First-principles data

the gas-phase ion-pair formation e⁻ + SnEt3Cl → SnEt2Cl⁻ + C2H5⁺ + e⁻ was studied in ωB97M-V//ωB97X-D3(BJ) (remark: not checked against measurements), where its thermochemical threshold E_th(0 K) equals 8.44 eV. Si incorporated on the N sublattice (SiN) in AlN (charge 0, spin 1/2, about C1 symmetry, nucleus: Al with 3 N at 1.87 to 1.88 Å and 1 Si at 2.22 Å, 2.22 Å from the atom with the most spin) was studied in hybrid DFT (HSE06), where its e²qQ/h of ²⁷Al equals -2.30 MHz, its EFG asymmetry parameter η equals 0.83, its ∫(ρ↑ − ρ↓) dV over the atom's Voronoi cell equals 0.011 electrons, its atomic s spin population ρ_s (PAW sphere) equals -0.002 electrons, its atomic p spin population ρ_p (PAW sphere) equals -0.002 electrons and its integrated d spin density inside the atomic PAW sphere equals 0.003 electrons. A C atom (bonded to 3 H and C; one of 4 alike) of intact adsorbed SiH3(NiPr2) on bare RuAl(110) (coverage 1.00 per nm²) was studied in r2SCAN+rVV10 (remark: at best metastable, as a reacted form is lower), where its length of the C–H bond equals 1.09 Å, its length of the C–C bond equals 1.53 Å and its vertical position with respect to the top non-H surface atom prior to adsorption equals 4.0 Å. antipolar orthorhombic (Pbca) HfO2 with La on 12.5% of the cation sites and Mo on 6.25% of the cation sites (stress-free, one quasi-random Hf26La4Mo2O64 cell) was studied in r2SCAN+rVV10, where its mean net Bader charge of La equals 2.15 e, its mean net Bader charge of Hf equals 2.72 e, its mean net Bader charge of Mo equals 2.83 e and its mean net Bader charge of O equals -1.33 e. gaseous [Sn(OEt)4]2 was studied in PBE0-D3(BJ), where its molecular dipole moment equals 0.01 D, its HOMO level equals -7.56 eV, its calculated HOMO-LUMO energy gap equals 6.33 eV, its zero-point correction equals 1481.9 kJ mol⁻¹, its standard molar entropy at 298 K equals 961 J/(mol K) and its harmonic frequency of the mode with the highest IR intensity equals 1127 cm^-1. Within HISS, V_O–2H complex near the interface of a-HfO2 on a-InGaZn4O7 (6.7 Å into the amorphous InGaZn4O7 from interface 1) (remark: one site in one model; shallow levels aren't counted; the passivant doesn't stay bonded at the defect; includes a wider rearrangement of the stack) is found to have an energetically favored charge state with the Fermi level at the top of the valence band of amorphous InGaZn4O7 of 4 e and a charge state of lowest formation energy at the conduction band minimum of amorphous InGaZn4O7 of 2 e. A surface N atom (bonded to 5 Ti, and to Mo of the adsorbate; level with the adsorbate-free surface's top heavy atom) beside intact adsorbed MoF6 on clean TiN(100) surface (coverage 0.86 per nm²) was studied in r2SCAN+rVV10, where its shortest N–Ti bond equals 2.03 Å, its maximum bond distance r_max(N–Ti) equals 2.22 Å and its d(N–Mo_ads) equals 2.11 Å. the formation of Al(Me-amd)(CH3)* and CH3* from Al(Me-amd)(CH3)2* at the Al/Co-terminated (110) surface of CoAl (Me-amd: N,N'-dimethylacetamidinate) was studied in r2SCAN+rVV10//rev-vdW-DF2 (remark: the same calculation in rev-vdW-DF2 missed its lab check; the slab's lower magnetic state isn't used), where its transition-state level on the energy profile, with the gas-phase reactant as zero equals -1.95 eV.